HF-induced Ge-Ge cleavage of the SiGe model cluster Ge(GeH$_{3}$)(SiH$_{3}$)(OH)-GeH$_{3}$ in water, 3 additional explicit water molecules, 1 M etchant, direct pathway without an adduct, not the lowest path found
functional: LC-ωPBE-D3(BJ)/SMD//B3LYP-D4
remark: this method missed its lab check; rough, as a constrained structure stands in for a saddle; ωB97M-V's barriers for Ge and SiGe are far above those from measured etch rates
Gibbs energy barrier at 25 °C (largest rise from the reactants or any minimum reached first): 155.8 kJ/mol

gaseous MoOBr2
functional: r²SCAN-D4//ωB97X-D3(BJ)
remark: the singlet is spin-contaminated, so the true gap may be twice this
energy of the singlet relative to the triplet: 24.3 kJ/mol

β-Si$_{3}$N$_{4}$, Fe$_\text{i}$, charge 0, spin 1, about S6 symmetry, nucleus: Si with 4 N at 1.73 to 1.74 Å, 3.46 Å from the atom with the most spin, mean of 6 alike
functional: DD-PBE0 on HSE06 geometries
remark: the isotropic part lacks core polarization
isotropic ²⁹Si hyperfine coupling a: 3.81 MHz
axial ²⁹Si hyperfine coupling b (A∥ = a + 2b): -0.47 MHz

amorphous SiO$_{2}$ with 4.1 OH per 100 Å² of surface, reaction O-H* + Hf(NEtMe)4 → O-Hf(NEtMe)3* + HNEtMe (Hf(NEtMe)4 = tetrakis(ethylmethylamido)hafnium) at a full inhibitor layer of acetic acid (bound by AcOH + OH* → C2H3O2* + H2O; 3.4 per nm²), supercell area of 1.45 nm²
functional: r²SCAN+rVV10
remark: not checked against measurements; one patch of a glass that a learned potential made; the slab has a lower form
reaction energy (from the separated reactants to the adsorbed products): -1.14 eV
reaction energy (from the separated reactants to the separated products): -1.08 eV

V$_{6}$Si$_{5}$ in No. 72
functional: optB88-vdW//rev-vdW-DF2
remark: not checked against measurements
harmonic free energy of formation at 200 °C: -0.415 eV/atom
harmonic free energy of formation at 300 °C: -0.410 eV/atom
harmonic free energy of formation at 400 °C: -0.405 eV/atom

bare TiN(100), WF6 adsorbed on a full inhibitor layer of acetic acid (bound by AcOH → C2H3O2* + ½ H2; 5.6 per nm²), 1.78 nm² cell
functional: r²SCAN+rVV10
remark: its electronic state is in doubt; the adsorbed precursor is ionized, so this holds only at about one per cell
shortest distance from the molecule's F to an inhibitor's H: 2.43 Å
height of the precursor's W above the undisturbed layer's top heavy atom: 2.5 Å
net Bader charge of the adsorbed molecule: -0.62 e

R3m-structured InGaZnO$_{4}$ with 7.7×10²⁰ Si atoms per cubic centimeter in place of 6.25% of its Ga atoms, ordered uncharged dopants in a crystal with separate gallium and zinc layers, r2SCAN-optimized lattice of the undoped material, spin-orbit effects ignored
functional: LAK on r²SCAN geometries
remark: the same calculation in HSE06 missed its lab check
calculated change in the band gap on doping (between the host-like band edges): 0.003 eV

zinc-blende GeSi in F-43m, Mg on Ge's site, ordered model, charge -2
functional: PBEsol
distance from Mg to Si (the 4 nearest Si): 2.48 Å
stretching force constant between Mg and Si (the 4 nearest Si): 6.5 eV/Å²

V_O–H complex near the a-SiO$_{2}$/a-InGaZnO$_{4}$ interface, model 2, in the amorphous SiO$_{2}$, 1.7 Å away from interface 1
functional: HSE06
remark: one site in one model; a nearby site is lower; a lower state of another sort isn't counted; includes a wider rearrangement of the stack; the passivant doesn't stay bonded at the defect; not checked against measurements
binding energy (positive if bound) relative to a free H atom (charge +1 before and after): 3.49 eV

the reaction SiI3N(C(CH3)(NCH(CH3)2))(CH(CH3)2)* → SiI2N(C(CH3)(NCH(CH3)2))(CH(CH3)2)* + I* on Si-terminated NiSi2(111)
functional: r²SCAN+rVV10//rev-vdW-DF2
remark: not checked against measurements; a lower, chelated state may have been missed
reaction energy (each species adsorbed separately): -1.76 eV

adsorbate-free (111) surface of CoSi$_{2}$ with Si/Co/Si as its top three atomic layers, O atom (bonded to C and Si, and to Si of the surface) of intact adsorbed SiMe3(OMe), adsorbed at an areal density of 0.91/nm²
functional: RPBE ΔSCF on r²SCAN+rVV10 geometries
remark: not checked against measurements
core-level O 1s binding-energy shift (relative to O bonded to C and Si in gaseous SiMe3(OMe), after adding the adsorbate-free surface's work function): 0.63 eV

In3 cluster adsorbed on monolayer MoS$_{2}$, lowest-energy geometry found, no chemical reaction with the support
functional: r²SCAN+rVV10
remark: this method missed its lab check
binding energy per atom against isolated adatoms (positive if bound): 0.24 eV
energy to detach one atom as an isolated adatom: 0.54 eV
binding energy per atom against free atoms (positive if bound): 1.58 eV

the gas-phase dissociative ionization e⁻ + GeF(OH) → GeF + OH⁺ + 2 e⁻
functional: r²SCAN-D4//ωB97X-D3(BJ)
remark: not checked against measurements
thermochemical threshold energy at 0 K: 17.55 eV

amorphous In-Ga-Zn oxide (In:Ga:Zn = 5:1:6), O atom (bonded to 1 In and 3 Zn; 2.57 Å from the defect) at interstitial H (charge -1; as H on metal; nearest metals Zn at 1.9 Å, In at 2.0 Å, In at 2.2 Å, Zn at 3.2 Å and Ga at 3.3 Å)
functional: LAK on r²SCAN geometries
remark: such values missed their lab check; a learned potential made the glass; usually not the lowest form at this charge
quadrupole coupling C_Q of ¹⁷O: -2.70 MHz

the reaction Rh(CH2CHCH2)(CO)2(g) + 1/2 CH3OH(g) → Rh(s) + CH3CHCH2(g) + 1/2 HCHO(g) + 2 CO(g)
functional: CCSD(T) with measured sublimation enthalpies
reaction enthalpy at 298 K: 0.42 eV

3-atom In cluster on bare NiSi(010), in the setting Pnma, whose b is the shortest axis
functional: r²SCAN+rVV10
remark: the thin slab distorts; the surface is metastable, as it has a lower form; this method missed its lab check; reactions weren't searched for, so a lower one may exist
energy of a form that breaks surface bonds, relative to the lowest intact form: 0.00 eV

oxygen vacancy (V_O) in amorphous gallium zinc oxide with Ga:Zn = 5:1
functional: r²SCAN + transition-state theory
remark: a learned potential made the glass; not checked against measurements
standard deviation over samples of the activation energy of the defect's diffusivity (charge +2, 100 to 400 °C): 0.25 eV

4H-SiC, F$_\text{C}$, 4H, hexagonal C site, charge state +3
functional: HSE06
remark: rough, as a distortion around the defect is nearly unstable
stretching force constant between F and Si (the nearest Si): -1.2 eV/Å²
stretching force constant between F and Si (the 2nd to 3rd nearest Si): -3.0 eV/Å²
stretching force constant between F and Si (the 4th nearest Si): -2.4 eV/Å²

BuPO3H2 adsorbed on hydroxylated monoclinic ZrO2(-111), with 4.5 bridging OH per nm², adsorbed without dissociation, 0.75/nm²
functional: ωB97M-V//r²SCAN+rVV10
remark: not checked against measurements; at best metastable, as a reacted form is lower in r2SCAN+rVV10
adsorption energy (negative if bound): -2.23 eV

antipolar orthorhombic (Pbca) ZrO2 with Ca on 3.12% of the cation sites and compensating vacancies on 1.56% of the O sites, clamped to the polar phase's (111) plane at +1% biaxial strain, in its own lowest orientation, one quasi-random Zr31CaO63 cell
functional: r²SCAN+rVV10
remark: not checked against measurements
energy relative to the polar Pca21 film: -6.0 meV per formula unit

polar Pca2₁ phase of Hf$_{0.5}$Zr$_{0.5}$O$_{2}$ with 6.25 cat.% Y and compensating vacancies on 1.56% of O sites, Hf$_{15}$Zr$_{15}$Y$_{2}$O$_{63}$ SQS (one configuration), (001) film, in-plane strain +1% biaxial, single domain, long axis labelled 1, polarization axis labelled 3 with its sense taken from the fluorite parent
functional: r²SCAN
remark: not checked against measurements
elastic constant C11: 298 GPa
elastic constant C22: 372 GPa
elastic constant C33: 366 GPa
elastic constant C23: 117 GPa
elastic constant C13: 89 GPa
elastic constant C12: 107 GPa

an extra Cu atom in amorphous TeO2, charge 0, mean over cells' lowest sites
functional: r²SCAN
remark: a learned potential made the glass
Bader charge of Cu: 0.90 e
net spin moment: 1 μB

Cu in Fm-3m
functional: RPBE + Boltzmann transport
electron mean free path at 295 K, as ρλ over the phonon-limited resistivity: 37.0 nm
current-weighted electron mean free path at 295 K: 38.1 nm

Ge in Fd-3m, B on Ge's site at the intrinsic stacking fault on (111), charge 0, with its carrier, as in a heavily doped crystal, relative to its site in the bulk
functional: r²SCAN (VASP)
remark: not checked against measurements
site energy (0.4 Å from the fault's middle, in hexagonal stacking): 0.045 eV
site energy (2.9 Å from the fault's middle, in hexagonal stacking): 0.038 eV
site energy (3.7 Å from the fault's middle, in cubic stacking): -0.010 eV
site energy (10.3 Å from the fault's middle, in cubic stacking): -0.002 eV